formula  system  theory  electron affinity [eV]
CaH4ZnO4  freestanding sheet, isotropic in-plane strain of -0.5%  HSE06@PBE  1.25
BSb  freestanding sheet  DFT (PBE)  4.18